DFT results

Ga$_{2}$Al$_{4}$N$_{3}$As$_{3}$ [P3m1], V$_\text{Ga}^{×}$ defect (4-fold site), 36-atom cell | r²SCAN | density of states within about 0.4 eV of the Fermi level: 0.119 states/eV per atom
Ru5Ir [P-62m], neutral Ru vacancy (next to 2 Ir and 10 Ru), 36-atom cell | r²SCAN | density of states within about 0.4 eV of the Fermi level: 0.841 states/eV per atom
MgIn$_{2}$VO$_{6}$ [R3], v$_\text{In}^{×}$ defect (site 2 of 2), 40-atom cell | PBEsol | density of states within about 0.4 eV of the Fermi level: 0.211 states/eV per atom | spin polarisation near the Fermi level: 48.24 % | net spin moment of the cell: 1 μB | largest spin moment on one atom: 0.549 μB
MgIn$_{2}$ [I4/mmm] | LDA | density of states within about 0.4 eV of the Fermi level: 0.424 states/eV per atom
Li8TaO6 [R-3], S substituting for O, 16.7% S | r²SCAN | density of states within about 0.4 eV of the Fermi level: 0.249 states/eV per atom
Ti$_{4}$Cu$_{3}$Al [P4mm] | r²SCAN | density of states within about 0.4 eV of the Fermi level: 0.508 states/eV per atom
AgCu2MnSe4 [I-42m] | PBEsol | density of states within about 0.4 eV of the Fermi level: 0.519 states/eV per atom | spin polarisation near the Fermi level: 45.93 % | shear modulus (Hill average): 11.65 GPa | Young's modulus (Hill average): 33.11 GPa | elastic constant C11: 86.31 GPa | elastic constant C12: 68.60 GPa
Pt$_{7}$Ag [Fm$\bar{3}$m], H$_\text{i}^{×}$ defect, 32-atom cell | PBEsol | density of states within about 0.4 eV of the Fermi level: 1.107 states/eV per atom